Computed values

* SrF2 (Fm-3m), cubic fluorite, shear plane (001), shear direction [110], all other σij = 0: r2SCAN shear modulus G at small strain 33 GPa
* TaSi2 (P6_222), C40, [0001](11-20) shear, all other σij = 0: r2SCAN shear modulus G at small strain 151 GPa
* TiAl (P4/mmm), L1₀, (111)[11-2] shear, other stresses relaxed: r2SCAN shear modulus G at small strain 58 GPa
* Ti5Si3 (P63/mcm), Mn5Si3-type structure, in shear on (01-10) along [0001], other stresses relaxed: r2SCAN shear modulus G at small strain 102 GPa